r²SCAN+rVV10 predicts that TlCeSe2 [R-3m] has a computed direct band gap of 0.94 eV and a computed energy gap including spin-orbit interaction of 0.86 eV.
r²SCAN+rVV10 gives LiBaCeS3 [Cmcm] an E_form of -2.23 eV per atom.
r²SCAN predicts that CaCu4Sn2 [I4/mcm] has a computed energy gap including spin-orbit interaction of 0.00 eV.
r²SCAN+rVV10 predicts that Na3La2PuSe6 [C2/m] has a density of states effective mass for electrons of 13 m_0, an effective DOS N_c (T = 300 K) of 1.2e+21 per cm³, an energy difference from the first conduction band to the next with the same spin of 0.00 eV, a separation between the spin-up and spin-down conduction band minima of 0.64 eV, an effective hole mass for density of states calculations of 11 m_0 and a 300 K effective density of valence-band states N_V of 9.6e+20 per cm³.
r²SCAN+rVV10 gives AgBi [P21/m] a computed E_gap of 0.00 eV. Measurements on AgBi (phase not stated) find a band gap of 0 eV (a metal, no gap).
r²SCAN predicts that Zr2CuAl3 [R-3m] has a local magnetic moment on Zr of 0.46 Bohr magnetons and a local magnetic moment on Cu of 0.03 Bohr magnetons.
r²SCAN gives Hf2MnCo [P4/mmm] an absolute local spin moment on Co including SOC of 1.13 Bohr magnetons.
r²SCAN gives YSc3Pt2 [Pmc21] (remark: metallic, and in good metals electrons carry most of the heat) a Pugh's ratio B/G of 3.44, a longitudinal wave velocity of 4.05 km/s, a transverse acoustic velocity of 1.85 km/s, a Debye velocity of 2.09 km/s, a Debye temp. of 224 K and a minimum lattice thermal conductivity of 0.56 W m⁻¹ K⁻¹.
r²SCAN+rVV10 predicts that Rb3PbSn2Cl9 [P-3m1] has a cell volume per atom of 34.2 A^3/atom.
r²SCAN+rVV10 shifted to the HSE06 gap predicts that RbBiH2F8 [P-1] has a zero-frequency electronic refractive index of 1.47, an electronic contribution to the dielectric constant of 2.16, a refractive index at 589 nm of 1.49, an optical birefringence (λ → ∞) of 0.043, a double refraction for 589 nm light of 0.044 and an Abbe number (ν_d) of 46.
r²SCAN gives Ca2PdSi2 [C2/m] a L* of 70, a CIELAB red-green coordinate a* of -1, a CIE b* of -2 and a CIELAB chroma of 2.
r²SCAN predicts that Sr4Ag3Al [Pmm2] has a free-carrier plasma frequency of 3.14 eV, a square root of the mean-square Fermi velocity of 3.89 ×10⁵ m/s, a product of electrical resistivity ρ and carrier mean free path λ of 21.9 ×10⁻¹⁶ Ω m², a plasma frequency along the direction where it is lowest of 2.38 eV, an ω_p,max of 3.72 eV and a ρλ product along the best axis of 16.5 ×10⁻¹⁶ Ω m².